Simulation summary

- Rh(111) surface under thermal ALD of Rh with [RhCl(PF3)2]2 and SiH4 supplied in turn, doses: 10 Pa for 2 s then 100 Pa for 10 s, with 5 s purges: a mean-field microkinetic model on rev-vdW-DF2 (worse than guessing on published processes) (remark: this model missed its lab check; some by-products' volatility is assumed; by-products leave only because the model's crowding weakens their binding; self-limited growth, with solid Rh2Si favoured) net areal density of Rh atoms added per cycle at 300 °C 28 atoms/nm²